r2SCAN gives rhombohedral HfSeH2 (space group R3m, rhombohedral) ((0001) biaxial strain, ε = -2.25%) (remark: without LO-TO splitting) a highest-frequency Γ mode without LO–TO splitting of 1501 cm^-1. MACE-MPA-0 (machine-learned potential) predicts that hexagonal Sc3GaC (space group P63/mmc, hexagonal) (remark: without LO-TO splitting) has a highest-frequency Γ mode without LO–TO splitting of 559 cm^-1. HSE06 predicts that triclinic Zn4SeS3Br4 (space group P1, triclinic) has a calculated band gap E_g of 3.11 eV. r2SCAN predicts that trigonal AcScTeO6 (space group P312, trigonal) (under uniaxial strain of +1% in the [0001] direction) has a ΔE vs. the undeformed cell of 0.524 meV atom⁻¹ and an applied uniaxial stress (σ > 0 for tension) of 1.148 GPa. LDA gives ZnHg3Se2Te2 (space group Cmm2) a Voigt–Reuss–Hill shear modulus of 17.09 GPa, a Young's modulus (Voigt–Reuss–Hill average) of 47.11 GPa, a Poisson's ratio (Voigt–Reuss–Hill average) of 0.378, an isotropic aggregate V_P of 3.323 km/s, a polycrystalline shear wave velocity of 1.472 km/s and an elastic-constant Debye temperature T_D of 162.1 K. PBEsol predicts that Mo (space group P6/mmm) has a lowest optical-branch frequency at the BZ center (negative for an imaginary mode) of -205.3 cm^-1. PBEsol+DMFT predicts that Sc3Ru2Ga (space group P4/mmm) has a largest screened d-shell local moment in the paramagnetic phase of 0.037 Bohr magnetons, a largest unscreened (instantaneous) d-shell local moment of 1.437 Bohr magnetons and a quasiparticle mass enhancement 1/Z of 1.051. SevenNet-l3i5 (machine-learned potential) predicts that rhombohedral TiSiC2 (space group R3m, rhombohedral) ((0001) biaxial strain, ε = +2%) has a ΔE vs. the undeformed cell of 9.735 meV atom⁻¹ and a mean in-plane stress (negative in compression) of 6.546 GPa. HSE12 gives cubic Ag3SbO4 (space group P-43n, cubic) (under uniaxial strain of +2% in the [110] direction) a mean atomic volume of 15.8 Å³/atom. r2SCAN gives AgAlTe2 (space group I-42d) (+0.8% uniaxial strain along [110]) a mean transverse strain ε_trans of -0.270 %. BLYP gives tetragonal Sc3Ni2Zn (space group P4/mmm, tetragonal) a mean atomic volume of 17.1 Å³/atom. r2SCAN gives orthorhombic Sr2CdSb2 (space group Cmc21, orthorhombic) (under uniaxial strain of +1% in the [001] direction) a mean atomic volume of 34.3 Å³/atom.